hydroxylated α-Al2O3(0001) slab carrying 15.3 bridging OH groups per square nanometer of surface, O atom (in AlHO; bonded to H and Al) of the adsorbed product of the step (O)2AlCl* + H2O → (O)2Al(OH)* + HCl (earlier: AlCl3 monomer binds at O-H and loses Cl as HCl, then the grafted group loses Cl as HCl to another O-H), adsorption density 0.73 nm⁻² by r2SCAN+rVV10 (remark: the product may have lower forms) => oxygen–hydrogen bond length 0.96 angstrom, oxygen–aluminum bond length 1.72 angstrom, height above the topmost non-hydrogen atom of the adsorbate-free surface 2.4 angstrom